formula	symmetry	theory	remark	E_f [eV per atom]	measured
Pb3SnTi2O9	P4/mmm	GGA-PBE	doubtful: it includes the strain energy of another functional's geometry	-1.93	-
W3ReS4Se4	P-6m2	DFT-LDA	doubtful: it includes the strain energy of another functional's geometry	-0.66	-
AlBNAs	R3m	PET-OMat-S (machine-learned potential)	-	-0.58	-
CoTa2	Fm-3m	SCAN	-	0.25	-
ordered CdSe0.5Te0.5	R-3m	PET-OMat-S (machine-learned potential)	-	-0.37	-
HgTeWO6	P-421m	GGA-PBE	doubtful: it includes the strain energy of another functional's geometry	-1.29	-
InBN2	Cm	rVV10	-	-0.01	-
Ba3HfTi2O9	Pmm2	GGA-PBEsol	doubtful: it includes the strain energy of another functional's geometry	-3.46	-
CsInTe3	P21/c	GGA-PBE	doubtful: it includes the strain energy of another functional's geometry	-0.56	-
BaCa2MnAs3	Pnma	GGA-PBE	-	-0.89	-
NaAu3S2	C2/m	GGA-PBE	-	-0.25	-
ZrTi2NbSi8	Amm2	PET-OMAD-S (machine-learned potential)	-	-0.66	-
Cs4MnGe2O7	P-1	PBE+U	-	-2.02	-
cubic CuTi2S4	-	PET-OMat-S (machine-learned potential)	-	-1.16	-
ordered Sn0.25Si0.25Ge0.5	P-4m2	GGA-PBE	-	0.08	-
FeCo2Pt	Fm-3m	DFT-LDA	-	0.10	-
K2Ni2Ta4O13	C2/m	PBE+U	-	-2.82	-
InAg7O4	C2/m	GGA-PBEsol	-	-0.14	-
CaF2-type PtGa2	-	GGA-PBEsol	-	-0.60	-
Hg2Zn2S3Se	P3m1	GGA-PBE	-	-0.46	-
GeBiGaSe4	I-4m2	DFT-LDA	-	-0.16	-
BaHg2As2	I4/mmm	PET-OMat-S (machine-learned potential)	-	-0.40	-
LaBiScAlO6	I-4	SevenNet-l3i5 (machine-learned potential)	-	-2.77	-
Cu3Si	P-6m2	MACE-MPA-0 (machine-learned potential)	-	0.04	Cu3Si (phase not stated): formation enthalpy -13.6 kJ/mol